AgW3 (space group P2/m, no. 10); r2SCAN meta-GGA; energy of formation: 0.5 eV/atom
ZnCa2P2 (space group I4/mmm, no. 139); PET-OMAD-S (machine-learned potential); energy of formation: -0.8 eV/atom
silicon carbide (SiC) (space group P63/mmc, no. 194); DFT (PBE) (remark: doubtful: it includes the strain energy of another functional's geometry); energy of formation: 0.5 eV/atom; vs expt.: SiC (3C, F-43m): formation enthalpy -62.7 kJ/mol (298 K)
Zn3AuCo (space group P3m1, no. 156); MACE-MPA-0 (machine-learned potential); energy of formation: 0.0 eV/atom
zinc silicon nitride (ZnSiN2) (space group P3m1, no. 156); rVV10 (remark: doubtful: it includes the strain energy of another functional's geometry); energy of formation: -0.5 eV/atom
PtMo6Si (space group Pm-3, no. 200); DFT (PBE) (remark: doubtful: it includes the strain energy of another functional's geometry); energy of formation: -0.2 eV/atom
AlTiCo (space group I4mm, no. 107); MACE-MPA-0 (machine-learned potential); energy of formation: -0.4 eV/atom
TiWO4 (space group I-4m2, no. 119); SCAN (remark: doubtful: it includes the strain energy of another functional's geometry); energy of formation: -2.6 eV/atom
WNb2Zr2C5 (space group R-3m, no. 166); revPBE; energy of formation: -0.6 eV/atom
Co3Mn9O16 (space group P-4m2, no. 115); PBE+U; energy of formation: -1.9 eV/atom
AlGa3In2Sb6 (space group Pmm2, no. 25); DFT (PBE) (remark: doubtful: it includes the strain energy of another functional's geometry); energy of formation: -0.1 eV/atom
CrCd2O4 (space group I4/mmm, no. 139); TPSS (remark: doubtful: it includes the strain energy of another functional's geometry); energy of formation: -1.3 eV/atom
δ-TaN (space group Fm-3m); DFT (PBEsol); energy of formation: -1.0 eV/atom; vs expt.: TaN (phase not stated): formation enthalpy -252.3 kJ/mol (298 K)
Mn2SeTe (space group P-6m2); PET-OMat-S (machine-learned potential); energy of formation: -0.2 eV/atom
Al2AsSb (space group P3m1, no. 156); r²SCAN+D3(BJ) (remark: doubtful: it includes the strain energy of another functional's geometry); energy of formation: -0.4 eV/atom
GaSc5N6 (space group P-6m2, no. 187); DFT-LDA; energy of formation: -1.9 eV/atom
ZrTa2HfSi4 (space group Pmm2, no. 25); revTPSS (remark: doubtful: it includes the strain energy of another functional's geometry); energy of formation: -0.4 eV/atom
VTaO5 (space group Pmn21, no. 31); r2SCAN meta-GGA (remark: doubtful: it includes the strain energy of another functional's geometry); energy of formation: -2.8 eV/atom
FeCo3 (space group C2/m, no. 12); SevenNet-0 (machine-learned potential); energy of formation: 0.0 eV/atom
Sn2Zr4CN (space group P-3m1, no. 164); DFT (PBEsol); energy of formation: -1.1 eV/atom
Zn2GeS3 (space group P3m1, no. 156); DFT-LDA; energy of formation: -0.6 eV/atom
Nb2TaCN2 (space group C2, no. 5); PET-OMat-S (machine-learned potential); energy of formation: -0.9 eV/atom
SrHgPBr (space group Pmm2); r²SCAN+D3(BJ) (remark: doubtful: it includes the strain energy of another functional's geometry); energy of formation: -1.1 eV/atom
Ge3Si3N8 (space group C2, no. 5); SevenNet-l3i5 (machine-learned potential); energy of formation: -0.5 eV/atom
germanium monotelluride (GeTe) (space group P63/mmc, no. 194); PET-OMat-S (machine-learned potential) (remark: doubtful: it includes the strain energy of another functional's geometry); energy of formation: 0.0 eV/atom; vs expt.: GeTe (R3m): formation enthalpy -32.64 kJ/mol, or -0.16912 eV/atom (298 K)
ReMo2NbS8 (space group P-6m2, no. 187); DFT-LDA (remark: doubtful: it includes the strain energy of another functional's geometry); energy of formation: -0.9 eV/atom
SiGa (space group P63mc, no. 186); SevenNet-0 (machine-learned potential) (remark: doubtful: it relaxed to a cell whose proportions differ from the given one's by over 8%); energy of formation: 0.1 eV/atom
ReSnS2Se2 (space group P3m1, no. 156); rSCAN (remark: doubtful: it includes the strain energy of another functional's geometry); energy of formation: -0.1 eV/atom
Ni9Pt2Pd (space group Cmmm, no. 65); DFT (PBEsol) (remark: doubtful: it includes the strain energy of another functional's geometry); energy of formation: 0.0 eV/atom
PbCdPt3Ca3 (space group R-3m, no. 166); r2SCAN meta-GGA (remark: doubtful: it relaxed to a cell whose proportions differ from the given one's by over 8%); energy of formation: -0.3 eV/atom
Hf2ZrCAs (space group R3m); TPSS; energy of formation: -0.7 eV/atom
SbGaPAs (space group R3m, no. 160); DFT-LDA (remark: doubtful: it relaxed to a cell whose proportions differ from the given one's by over 8%); energy of formation: 0.1 eV/atom